orthorhombic Ba$_2$ZnSb$_2$ (Ibam) (for T = 300 K) was studied in r2SCAN+rVV10, where its cutoff frequency for 50% of the phonon heat transport in 100 nm grains equals 42 1/cm and its cutoff frequency for 90% of the phonon heat transport in 100 nm grains equals 87 1/cm. Within r2SCAN+rVV10, monoclinic Cd$_2$Sn$_2$AsP$_3$ (C2) (for T = 600 K) is found to have a cutoff frequency for 50% of the phonon heat transport in 100 nm grains of 44 1/cm and a cutoff frequency for 90% of the phonon heat transport in 100 nm grains of 110 1/cm.